crystal, symmetry, functional, quadrupole coupling size (Ru) [MHz], highest NQR line (Ru) [MHz], field gradient Vzz (Al) [×10²¹ V/m²], field gradient's asymmetry (Al), quadrupole coupling size (Al) [MHz], highest NQR line (Al) [MHz]
U3NiRu2Al3, P-62m, r2SCAN, 159, 46.9, -0.60, 0.74, 2.14, 0.592